DFT (LDA) predicts that a sheet of MoSSe has an average two-dimensional elastic modulus E_2D of 128.2 N/m. DFT-r2SCAN gives a 2D sheet of calcium dichloride (CaCl₂) an average two-dimensional elastic modulus E_2D of 25.67 N/m. PET-OMat-S (machine-learned potential) gives a 2D sheet of ordered W₀.₅Mo₀.₅S₁.₅Se₀.₅ an average two-dimensional elastic modulus E_2D of 113.7 N/m. PET-MAD-S 1.6 (machine-learned potential) gives a 2D sheet of hafnium(IV) sulfide (HfS₂) an average two-dimensional elastic modulus E_2D of 71.78 N/m. PET-OMat-S (machine-learned potential) predicts that a 2D sheet of ordered W₀.₅Mo₀.₅Se₂ has an average two-dimensional elastic modulus E_2D of 97.23 N/m. DFT-r2SCAN gives a sheet of MoSeTe an average two-dimensional elastic modulus E_2D of 95.42 N/m. GFN1-xTB (tight binding) predicts that a sheet of C has an average two-dimensional elastic modulus E_2D of 346.1 N/m. DFT-PBEsol predicts that a sheet of In6TeSe3S2 has an average two-dimensional elastic modulus E_2D of 50.08 N/m.